According to r2SCAN+rVV10, the reaction CoCp2 → C10H9Co* + H* (by C-H scission; CoCp2 = bis(cyclopentadienyl)cobalt) at a full inhibitor layer of (dimethylamino)trimethylsilane (bound by SiMe3(NMe2) → SiC5H14N* + ½ H2; 1.9 per nm²) on clean (0001) facet of Ru (1.57 nm² cell) (remark: an unconfirmed saddle; the inhibitors move aside, over an unknown barrier) has a C–H distance between the reacting atoms in the transition state of 1.45 Å, a H–Ru distance between the reacting atoms in the transition state of 1.67 Å and a C–Ru distance between the reacting atoms in the transition state of 2.07 Å. At the r2SCAN+rVV10 level, the reaction AlHMe2 → C2H6Al* + H* (by C-H scission, on the surface's metal atoms; AlHMe2 = hydridodimethylaluminium) at a full inhibitor layer of aniline (bound by aniline → C6H6N* + ½ H2; 4.5 per nm²), less one molecule per cell, on TiN(100) (clean surface) (1.78 nm² cell) shows a C–H distance between the reacting atoms in the transition state of 1.71 Å, a H–Ti distance between the reacting atoms in the transition state of 1.79 Å and a C–Ti distance between the reacting atoms in the transition state of 2.15 Å.